* amorphous form of InGaZnO4, O atom (bonded to 2 In and 1 Ga; 2.88 Å from the defect) at an O vacancy (charge 0; the missing O was bonded to 3 In; nearest metals In at 1.7 Å, In at 1.8 Å, In at 2.1 Å, Zn at 3.1 Å and In at 3.2 Å): LAK on r2SCAN geometries (remark: such values missed their lab check; a learned potential made the glass) electric quadrupole coupling constant C_Q of the O-17 nucleus 5.26 MHz
* amorphous In-Ga-Zn oxide (In:Ga:Zn = 1:2:1), O atom (bonded to 2 In and 1 Ga; 2.92 Å from the defect) at an O vacancy holding one H (charge +1; as H on metal; the missing O was bonded to 3 In and 1 Ga; nearest metals In at 1.9 Å, In at 2.5 Å, In at 2.6 Å, Ga at 2.7 Å and Zn at 3.0 Å): LAK on r2SCAN geometries (remark: such values missed their lab check; a learned potential made the glass; includes a lasting rearrangement of the glass) electric quadrupole coupling constant C_Q of the O-17 nucleus 3.95 MHz
* amorphous In-Ga-Zn oxide (In:Ga:Zn = 3:1:2), O atom (bonded to 2 In and 1 Zn at 1.90 to 2.06 Å), defect-free, quenched sample 3: HSE06 on r2SCAN geometries (remark: such values missed their lab check; a learned potential made the glass) electric quadrupole coupling constant C_Q of the O-17 nucleus 6.17 MHz
* amorphous In-Ga-Zn-O (In:Ga:Zn = 3:1:1), O atom (bonded to 4 In at 2.15 to 2.23 Å), defect-free quenched configuration #4: LAK on r2SCAN geometries (remark: such values missed their lab check; a learned potential made the glass) electric quadrupole coupling constant C_Q of the O-17 nucleus 1.83 MHz